Formula	System	Method	Remark	net Mo GPC at 400 °C [atoms/nm²]
thermal atomic layer deposition of Mo on Mo(110) from MoO2F2 and Zn(C2H5)2, with MoO2F2 dosed first	doses: 10 Pa for 2 s then 100 Pa for 10 s, with 5 s purges	a mean-field microkinetic model on optB88-vdW//rev-vdW-DF2 (worse than guessing on published processes)	this model missed its lab check; saturation is unsure, as dense layers rebuild the surface; no growth of Mo, with solid C favoured; that may be false, as this functional puts deposition too far uphill; not yet steady	0.00